compound  space group  case  theory  remark  bond length r(H–Ga) at the defect centre (64-site cell, one-point Brillouin-zone sampling) [angstrom]  mean bond length d_O–Ga from the defect O to its 3 nearest Ga atoms (64-atom host supercell, 1×1×1 k-mesh) [angstrom]
zinc-blende GaAs  F-43m  O on As's site next to interstitial H, charge 0, C3v symmetry  PBEsol at r²SCAN's lattice  the cell may be too small  1.554  1.997